First-principles data

| crystal | symmetry | theory | cell volume per atom [A^3/atom] |
|---|---|---|---|
| CoNiO3 | P-1 | r²SCAN+U | 9.1 |